At the r2SCAN+U level, rutile-type NiF2 shows a maximal altermagnetic spin-splitting energy of 0.45 eV, a mean altermagnetic spin-splitting energy ⟨ΔE⟩ of 0.052 eV and an energy of the lowest non-altermagnetic order relative to the lowest altermagnetic order of 4.4 meV per magnetic atom.
According to r2SCAN+U, NiTiO3 (R3c) has a maximal altermagnetic spin-splitting energy of 0.23 eV, a mean altermagnetic spin-splitting energy ⟨ΔE⟩ of 0.033 eV and an energy of the lowest non-altermagnetic order relative to the lowest altermagnetic order of 2.5 meV per magnetic atom.
According to r²SCAN, GeTcO4 (I41md, #109) has a maximal altermagnetic spin-splitting energy of 0.80 eV, a mean altermagnetic spin-splitting energy ⟨ΔE⟩ of 0.162 eV and an energy of the lowest non-altermagnetic order relative to the lowest altermagnetic order of 21.4 meV per magnetic atom.
At the r2SCAN+U level, MnV2O5 (C2/c, #15) shows a maximal altermagnetic spin-splitting energy of 0.52 eV, a mean altermagnetic spin-splitting energy ⟨ΔE⟩ of 0.071 eV and an energy of the lowest non-altermagnetic order relative to the lowest altermagnetic order of 1.9 meV per magnetic atom.
According to r2SCAN+U, BiFe2SbO6 (Cmc21, #36) has a maximal altermagnetic spin-splitting energy of 0.18 eV, a mean altermagnetic spin-splitting energy ⟨ΔE⟩ of 0.047 eV and an energy of the lowest non-altermagnetic order relative to the lowest altermagnetic order of 1.7 meV per magnetic atom.
At the r2SCAN+U level, KCoO2 (Pna21, #33) shows a maximal altermagnetic spin-splitting energy of 0.19 eV, a mean altermagnetic spin-splitting energy ⟨ΔE⟩ of 0.019 eV and an energy of the lowest non-altermagnetic order relative to the lowest altermagnetic order of 51.5 meV per magnetic atom.